First-principles data

aqueous-phase Si–F bond scission by water, assisted by HF, in a Si(OSiH₃)(OH)₂–F cluster representing fluorinated SiO₂, associative pathway, 3 additional explicit waters, etchant concentration 1 mol/L by LC-ωPBE-D3(BJ)/SMD//B3LYP-D4 (remark: this method missed its lab check; the change with temperature is unreliable) → per-bond log10 TST rate (rate in s⁻¹) for 1 M etchant at T = 80 °C -0.2
aqueous cleavage of the Si-Si bond of Si(SiH3)(PH2)(OH)-SiH3 (a cluster model of silicon with phosphorus) by F⁻, associative pathway, 3 additional explicit waters, etchant concentration 1 mol/L by DLPNO-CCSD(T)/CBS//B3LYP-D4 plus ωB97M-V/SMD solvation (remark: this method missed its lab check; the change with temperature is unreliable) → per-bond log10 TST rate (rate in s⁻¹) for 1 M etchant at T = 80 °C 0.7
aqueous reaction Si(OH)₃-N(SiH₃)₂ + H₂F₃⁻ (Si–N scission, SiN_x cluster model), associative pathway, 3 additional explicit waters, etchant concentration 1 mol/L by r2SCAN-D4/SMD//B3LYP-D4 (remark: this method missed its lab check; the change with temperature is unreliable; ωB97M-V's Si-N barriers are far below those from measured etch rates) → per-bond log10 TST rate (rate in s⁻¹) for 1 M etchant at T = 80 °C 4.2
the aqueous cleavage of the Si-N bond of Si(OH)3-NHSiH3 (a cluster model of silicon nitride) by water (helped by F⁻), 3 further explicit waters, etchant at 1 mol/L, direct path with no adduct by ωB97M-V/C-PCM//B3LYP-D4 (remark: this method missed its lab check; the change with temperature is unreliable; ωB97M-V's Si-N barriers are far below those from measured etch rates) → per-bond log10 TST rate (rate in s⁻¹) for 1 M etchant at T = 80 °C 0.0
Sn–O bond cleavage in Sn(OH)₃-OSn(OH)₃ (a cluster model of SnO₂) by HF₂⁻ in aqueous solution, 3 additional explicit H₂O, etchant at 1 mol L⁻¹, path starting with binding of the new group at the metal center by LC-ωPBE-D3(BJ)/SMD//B3LYP-D4 (remark: this method missed its lab check; the change with temperature is unreliable; the metal has fewer neighbors than in many solids, so may react far more easily than its film; the metal may hold too few waters; ωB97M-V's barriers on metals are below measured ones; forms with a further bridge, which can be much lower, were left out) → per-bond log10 TST rate (rate in s⁻¹) for 1 M etchant at T = 80 °C 6.3
aqueous reaction Si(NHSiH₃)₃-NH₂ + HF₂⁻ (Si–N scission, SiN_x cluster model), associative pathway, 3 additional explicit waters, etchant concentration 1 mol/L by PBE0-D3(BJ)/SMD//B3LYP-D4 (remark: this method missed its lab check; the change with temperature is unreliable; ωB97M-V's Si-N barriers are far below those from measured etch rates) → per-bond log10 TST rate (rate in s⁻¹) for 1 M etchant at T = 80 °C 4.8
splitting of the Si(OH)-Si bond by OH⁻ beneath the dimer of a water-solvated nine-atom Si(100) cage with dangling bonds saturated by hydrogen, associative pathway, 3 additional explicit waters, etchant concentration 1 mol/L by r2SCAN-D4/SMD//B3LYP-D4 (remark: this method missed its lab check; the change with temperature is unreliable) → per-bond log10 TST rate (rate in s⁻¹) for 1 M etchant at T = 80 °C 4.2
the aqueous cleavage of the Si-Si bond of Si(OH)3-SiH3 (a cluster model of silicon) by F⁻, 2 further explicit waters, etchant at 1 mol/L, associative path by ωB97M-V/C-PCM//B3LYP-D4 (remark: this method missed its lab check; the change with temperature is unreliable; B3LYP-D4 and ωB97M-V disagree, so the saddle may be misplaced) → per-bond log10 TST rate (rate in s⁻¹) for 1 M etchant at T = 80 °C 7.0
the aqueous cleavage of the Al-N bond of [Al(OH)3-NH2]⁻ (a cluster model of AlN in an alkali) by OH⁻, 3 further explicit waters, etchant at 1 mol/L, hydrolysis by DLPNO-CCSD(T)/CBS//B3LYP-D4 plus ωB97M-V/SMD solvation (remark: this method missed its lab check; the change with temperature is unreliable; continuum solvation is poor at so high a charge; the metal has fewer neighbors than in many solids, so may react far more easily than its film; the metal may hold too few waters; ωB97M-V's barriers on metals are below measured ones) → per-bond log10 TST rate (rate in s⁻¹) for 1 M etchant at T = 80 °C 11.2
aqueous-phase scission of the germanium–silicon bond in GeH₃-SiH₃ (a molecular model for SiGe) by the F⁻ ion, explicit solvation by 3 extra waters, 1 molar etchant, direct channel, not via an adduct by r2SCAN-D4/SMD//B3LYP-D4 (remark: this method missed its lab check; the change with temperature is unreliable; ωB97M-V's barriers for Ge and SiGe are far above those from measured etch rates) → per-bond log10 TST rate (rate in s⁻¹) for 1 M etchant at T = 80 °C -12.7
wet-etch reaction in which aqueous F⁻ breaks the Si-Si bond of silicon modeled as a Si(SiH₃)₂(OH)-SiH₃ cluster, associative pathway, 6 additional explicit waters, etchant concentration 1 mol/L by r2SCAN-D4/SMD//B3LYP-D4 (remark: this method missed its lab check; the change with temperature is unreliable; rough, as its top isn't a saddle) → per-bond log10 TST rate (rate in s⁻¹) for 1 M etchant at T = 80 °C 1.5
aqueous cleavage of the Si-O bond of Si(C(CH3)3)(OH)2-OSiH3 (a cluster model of a low-k film or a silane's monolayer) by OH⁻, associative pathway, 3 additional explicit waters, etchant concentration 1 mol/L by PBE0-D3(BJ)/SMD//B3LYP-D4 (remark: this method missed its lab check; the change with temperature is unreliable) → per-bond log10 TST rate (rate in s⁻¹) for 1 M etchant at T = 80 °C 0.6
aluminum silicate model compound Si(OH)₃-OAl(OH)₂(H₂O) undergoing Si–O cleavage by HF₂⁻ in aqueous medium, associative pathway, 3 additional explicit waters, etchant concentration 1 mol/L by LC-ωPBE-D3(BJ)/SMD//B3LYP-D4 (remark: this method missed its lab check; the change with temperature is unreliable; the metal has fewer neighbors than in many solids, so may react far more easily than its film; the metal may hold too few waters; forms with a further bridge, which can be much lower, were left out) → per-bond log10 TST rate (rate in s⁻¹) for 1 M etchant at T = 80 °C 4.9
Sn–O bond cleavage in Sn(CH₃)(OH)₂-OSn(OH)₂CH₃ (tin-oxo photoresist cluster model) by HCl in aqueous solution, route starting with metal binding of the new group, in 1 M pre-associated etchant with 3 extra explicit solvent waters by ωB97M-V/C-PCM//B3LYP-D4 (remark: this method missed its lab check; the change with temperature is unreliable; the metal has fewer neighbors than in many solids, so may react far more easily than its film; the metal may hold too few waters; ωB97M-V's barriers on metals are below measured ones; forms with a further bridge, which can be much lower, were left out) → log10 of the Eyring rate constant per bond (s⁻¹) at 80 °C and 1 M preassociated etchant 7.5
etch reaction of Si(SiH₃)₂(OH)-SiH₃ with HF + HCl (silicon cluster model, Si-Si bond breaking, aqueous), associative route in 1 M pre-associated etchant with 3 extra explicit solvent waters by r2SCAN-D4/SMD//B3LYP-D4 (remark: this method missed its lab check; the change with temperature is unreliable) → log10 of the Eyring rate constant per bond (s⁻¹) at 80 °C and 1 M preassociated etchant -6.4
wet chemical oxidation of the Si-Si bond of SiH₂(OH)-SiH₂F (Si cluster model) with aqueous H₂O₂, reactants plus 3 explicit H2O, etchant conc. 1 M, multistep oxidative route by DLPNO-CCSD(T)/CBS//B3LYP-D4 plus ωB97M-V/SMD solvation (remark: this method missed its lab check; the change with temperature is unreliable) → per-bond log10 TST rate (rate in s⁻¹) for 1 M etchant at T = 80 °C 0.6
Si–O bond cleavage in Si(OH)₃-OSi(OH)₃ (a cluster model of SiO₂) by OH⁻ in aqueous solution, associative pathway, 4 additional explicit waters, etchant concentration 1 mol/L by ωB97M-V/C-PCM//B3LYP-D4 (remark: this method missed its lab check; the change with temperature is unreliable) → per-bond log10 TST rate (rate in s⁻¹) for 1 M etchant at T = 80 °C 3.2
OH⁻-induced rupture of the Si–O linkage of Si(OCH₃)₂(CH₂CH₂CH₃)-OCH₃ in aqueous medium, associative pathway, 3 additional explicit waters, etchant concentration 1 mol/L by ωB97M-V/C-PCM//B3LYP-D4 (remark: this method missed its lab check; the change with temperature is unreliable) → per-bond log10 TST rate (rate in s⁻¹) for 1 M etchant at T = 80 °C -1.0
aqueous oxidation of the Si-Si bond of SiH(OSiH3)2-SiH3 (a cluster model of silicon's native oxide) by HO2⁻, reactants plus 3 explicit H2O, etchant conc. 1 M, multistep oxidative route by r2SCAN-D4/SMD//B3LYP-D4 (remark: this method missed its lab check; the change with temperature is unreliable) → per-bond log10 TST rate (rate in s⁻¹) for 1 M etchant at T = 80 °C 7.4
aqueous Si-C hydrolysis of low-k OSG (cluster model SiF₃-CH₃), 2 additional explicit water molecules, pure water, associative mechanism by PBE0-D3(BJ)/SMD//B3LYP-D4 (remark: this method missed its lab check; the change with temperature is unreliable) → log10 of the Eyring rate constant per bond (s⁻¹) in pure water at 80 °C -10.9, log10 of the Eyring rate constant per bond (s⁻¹) in pure water at 160 °C -8.2
the aqueous cleavage of the Si-N bond of Si(NH2)2F-NHSiH3 (a cluster model of silicon nitride) by OH⁻, 2 further explicit waters, etchant at 1 mol/L, associative path by LC-ωPBE-D3(BJ)/SMD//B3LYP-D4 (remark: this method missed its lab check; the change with temperature is unreliable; ωB97M-V's Si-N barriers are far below those from measured etch rates) → per-bond log10 TST rate (rate in s⁻¹) for 1 M etchant at T = 80 °C 2.9
wet-etch step in which aqueous H₂O₂ breaks the Ge-O bond of the GeO₂ cluster model Ge(OH)₂F-OGe(OH)₃ while keeping its own O-O bond, associative pathway, 3 additional explicit waters, etchant concentration 1 mol/L by ωB97M-V/C-PCM//B3LYP-D4 (remark: this method missed its lab check; the change with temperature is unreliable) → per-bond log10 TST rate (rate in s⁻¹) for 1 M etchant at T = 80 °C 5.4
HF-mediated In–Sb bond scission in the InSb model cluster InCl₂(H₂O)-SbH₂ in water, 3 additional explicit H₂O, etchant at 1 mol L⁻¹, path starting with binding of the new group at the metal center by r2SCAN-D4/SMD//B3LYP-D4 (remark: this method missed its lab check; the change with temperature is unreliable; the metal has fewer neighbors than in many solids, so may react far more easily than its film; the metal may hold too few waters; ωB97M-V's barriers on metals are below measured ones) → per-bond log10 TST rate (rate in s⁻¹) for 1 M etchant at T = 80 °C -2.4
the aqueous cleavage of the Ge-Sn bond of GeH2(OH)-SnH3 (a cluster model of GeSn) by HF2⁻, 3 further explicit waters, etchant at 1 mol/L, direct path with no adduct by PBE0-D3(BJ)/SMD//B3LYP-D4 (remark: this method missed its lab check; the change with temperature is unreliable) → per-bond log10 TST rate (rate in s⁻¹) for 1 M etchant at T = 80 °C -4.7
Al–O bond cleavage in Al(OH)₂(H₂O)-OAl(OH)₂(H₂O) (a cluster model of Al₂O₃) by OH⁻ in aqueous solution, 3 more waters included explicitly, 1 mol dm⁻³ etchant, proceeds by hydrolysis by PBE0-D3(BJ)/SMD//B3LYP-D4 (remark: this method missed its lab check; the change with temperature is unreliable; the metal has fewer neighbors than in many solids, so may react far more easily than its film; the metal may hold too few waters; ωB97M-V's barriers on metals are below measured ones; forms with a further bridge, which can be much lower, were left out) → per-bond log10 TST rate (rate in s⁻¹) for 1 M etchant at T = 80 °C 8.2
Zn-O bond cleavage in Zn(OH)(H₂O)₂-OSn(OH)₃ (a cluster model for In, Ga, Zn or Sn oxides such as IGZO or ITO) by HF₂⁻ in aqueous solution, 3 additional explicit H₂O, etchant at 1 mol L⁻¹, path starting with binding of the new group at the metal center by r2SCAN-D4/SMD//B3LYP-D4 (remark: this method missed its lab check; the change with temperature is unreliable; the metal has fewer neighbors than in many solids, so may react far more easily than its film; the metal may hold too few waters; ωB97M-V's barriers on metals are below measured ones; forms with a further bridge, which can be much lower, were left out) → per-bond log10 TST rate (rate in s⁻¹) for 1 M etchant at T = 80 °C 7.6
aqueous cleavage of the Si-N bond of SiCl(OH)2-NHSiH3 (a cluster model of nitride with leftover Cl) by OH⁻, associative pathway, 3 additional explicit waters, etchant concentration 1 mol/L by LC-ωPBE-D3(BJ)/SMD//B3LYP-D4 (remark: this method missed its lab check; the change with temperature is unreliable; a lower path may exist; ωB97M-V's Si-N barriers are far below those from measured etch rates) → per-bond log10 TST rate (rate in s⁻¹) for 1 M etchant at T = 80 °C 2.6
the aqueous cleavage of the Si-O bond of Si(CH3)3-OSi(OH)3 (a cluster model of a silylated oxide or low-k film) by OH⁻, 3 further explicit waters, etchant at 1 mol/L, associative path by r2SCAN-D4/SMD//B3LYP-D4 (remark: this method missed its lab check; the change with temperature is unreliable) → per-bond log10 TST rate (rate in s⁻¹) for 1 M etchant at T = 80 °C -0.2
the aqueous cleavage of the Si-H bond of SiH(GeH3)2-H (a cluster model of SiGe) by water, 3 further explicit waters, in pure water, direct path with no adduct by DLPNO-CCSD(T)/CBS//B3LYP-D4 plus ωB97M-V/SMD solvation (remark: this method missed its lab check; the change with temperature is unreliable) → log10 of the Eyring rate constant per bond (s⁻¹) in pure water at 80 °C -10.5, log10 of the Eyring rate constant per bond (s⁻¹) in pure water at 160 °C -7.8
the aqueous cleavage of the Hf-O bond of Hf(OH)3-OTi(OH)3 (a cluster model of doped or mixed HfO2) by acid hydrolysis with H3O⁺, 3 further explicit waters, etchant at 1 mol/L, hydrolysis by r2SCAN-D4/SMD//B3LYP-D4 (remark: this method missed its lab check; the change with temperature is unreliable; the metal has fewer neighbors than in many solids, so may react far more easily than its film; the metal may hold too few waters; ωB97M-V's barriers on metals are below measured ones; forms with a further bridge, which can be much lower, were left out) → per-bond log10 TST rate (rate in s⁻¹) for 1 M etchant at T = 80 °C 2.3, per-bond log10 TST rate (rate in s⁻¹) for 1 M etchant at T = 160 °C 4.1
Si–O bond-breaking reaction of the SiO₂ model cluster SiF₃-OSi(OH)₃ with HO₂⁻ (O–O bond retained) in water, associative pathway, 3 additional explicit waters, etchant concentration 1 mol/L by ωB97M-V/C-PCM//B3LYP-D4 (remark: this method missed its lab check; the change with temperature is unreliable) → per-bond log10 TST rate (rate in s⁻¹) for 1 M etchant at T = 80 °C 2.6
neutral hydrolysis of the Ge–H bond of SiGe in aqueous media (cluster model: GeH(SiH₃)₂–H), direct mechanism in pure water, no adduct, 3 extra explicit H2O by r2SCAN-D4/SMD//B3LYP-D4 (remark: this method missed its lab check; the change with temperature is unreliable; ωB97M-V's barriers for Ge and SiGe are far above those from measured etch rates) → log10 of the Eyring rate constant per bond (s⁻¹) in pure water at 80 °C -13.3, log10 of the Eyring rate constant per bond (s⁻¹) in pure water at 160 °C -10.1